First-principles data

compound & space group & case & method & remark & result \\
\hline
reaction Ru(cymene)(tmm)* → Ru(cymene)* + tmm* on Ru(0001) precovered with 1.9 tmm per nm² & - & 1.59 nm² cell, cymene: p-cymene, tmm: trimethylenemethane & optB88-vdW//rev-vdW-DF2 & the same calculation in rev-vdW-DF2 missed its lab check on clean surfaces' barriers; only an estimate, as no saddle converged & activation barrier relative to the adsorbed reactant 1.90 eV; transition-state level on the energy profile, with the gas-phase reactant as zero 0.61 eV \\
the aqueous oxidation of the Ge-Ge bond of Ge(OGeH3)(GeH3)2-GeH3 (a cluster model of germanium under its native oxide) by H2O2 & - & 3 further explicit waters, etchant at 1 mol/L, one-step oxidation & ωB97M-V/C-PCM//B3LYP-D4 & this method missed its lab check & ΔG(separated reactants → reactant complex) at 25 °C 33.2 kJ/mol; ΔG‡ relative to separated reactants for 2 Ge-O bonds forming, Ge-Ge bond breaking and O-O bond breaking, 25 °C 152.4 kJ/mol; G$_{rel}$ of the product complex (25 °C, reference: infinitely separated reactants) -334.9 kJ/mol \\
gaseous Hf(OMe)4(NMe3) & - & name: tetramethoxo(trimethylamine)hafnium & ωB97M-V//ωB97X-D3(BJ) & - & energy of the optimised cation (weakly bound fragments) relative to the cation at the neutral geometry -1.42 eV \\
bare tetragonal SrTiO3(001), SrO-ended & - & ordered monolayer of the sulfonic acid C18H38O3S (R-SO3H → RSO3* + H*, R = octadecyl, H* on a surface anion), grafting density 2.2 molecules/nm², 2 per simulation cell & optB88-vdW on rev-vdW-DF2 geometries & not checked against measurements & energy of reaction per attached molecule starting from the unfunctionalised substrate and the gas (negative if downhill) -5.07 eV \\
WSi$_{2}$ & I4/mmm, no. 139 & P$_\text{i}$, minimum-energy P site, neighbors: 4 Si and 3 W, Si dislodged from host lattice sites, PH$_{3}$ precursor giving off H$_{2}$ & RPBE on rescaled r2SCAN geometries & not checked against measurements & energy of solution ΔE$_{sol}$ (ZPE not included) 6.39 eV; dissolution energy with r2SCAN zero-point correction 6.24 eV \\
zincite (ZnO) & - & Cu$_\text{Zn}$-Li$_\text{Zn}$ complex, charge -1, spin 1/2, about Cs symmetry, nucleus: Zn with 4 O at 1.95 to 1.98 Å, 3.25 Å from the atom with the most spin & DD-PBE0 on HSE06 geometries & the isotropic part lacks core polarization & isotropic hyperfine coupling constant of ⁶⁷Zn 1.49 MHz; ⁶⁷Zn dipolar hyperfine coupling T (A∥ = a$_{iso}$ + 2T) 0.35 MHz \\
O_i point defect near the interface of a-HfO$_{2}$ on a-InGaZnO$_{4}$ & - & at a depth of 3.9 Å in amorphous HfO$_{2}$ from interface 1, bonded to 3 Hf + 1 O for q = +2 and to 3 Hf for q = -2 & hybrid DFT (HSE06) & one site in one model; a metastable level; includes a wider rearrangement of the stack; the defect moves or rebonds away from this site; not converged with the cell's size; this method missed its lab check & (0/-2) charge transition level above the a-InGaZnO$_{4}$ VBM 1.84 eV \\
reaction Al(CH3)2Cl* → Al(CH3)Cl* + CH3* on Al-terminated γ-TiAl(110) precovered with 17.5 Al per nm² & - & slab cell with a surface area of 1.37 nm² & rev-vdW-DF2 & this method missed its lab check on clean surfaces' barriers; an adsorbed state may be short-lived; the barrier may be too high, as the path starts above the reactants' lowest state & activation barrier relative to the adsorbed reactant 0.52 eV \\